Simulation summary

potassium tetrahydridoborate (KBH₄) (P6₃mc, #186) was studied in r²SCAN+rVV10, where its net magnetic moment equals 0.00 μB per atom.
Within r2SCAN, KZnAs (P6₃/mmc, #194) is found to have a formation energy of -0.60 eV per atom.
Within Boltzmann equation in PET-MAD, on a structure that the potential relaxed and DFT didn't, ordered K₁.₅Li₁.₅Bi (P2₁/m, #11) (temperature: 300) is found to have a mean lattice thermal conductivity at 300 K by the Boltzmann equation in a learned potential of 0.61 W/(m K), a lattice thermal conductivity in its best direction at 300 K by the Boltzmann equation in a learned potential of 1.04 W/(m K), a lattice thermal conductivity in its worst direction at 300 K by the Boltzmann equation in a learned potential of 0.37 W/(m K), a ratio of the best direction's lattice thermal conductivity to the worst's at 300 K by the Boltzmann equation in a learned potential of 2.86, a mean lattice thermal conductivity with one isotope of each element at 300 K by the Boltzmann equation in a learned potential of 0.61 W/(m K) and a mean width of the phonons, as a share of their frequency, at 300 K by the Boltzmann equation in a learned potential of 5.5 %.
Within r2SCAN, Sn₃O(PO₄)F (P3, #143) is found to have a net magnetic moment of 0.00 μB per atom.
Within r2SCAN, Ba₂AuTl (P4/mmm, #123) is found to have a volume of 35.1 Å³ per atom.
Within r2SCAN, Y₂C₂HCl (Cm, #8) is found to have a calculated band gap of 0.00 eV.
ZrIn₃ (I4/mmm, #139) was studied in r²SCAN, from the optical spectrum, where its plasma energy of the free electrons equals 4.10 eV.
HfSb (P213) was studied in r²SCAN, for the best-conducting or the mean polarisation (remark: above a zero of ε1 at 0.89 eV that is too damped to count), where its energy of the lowest plasmon for the best-conducting or the mean polarisation equals 18.01 eV.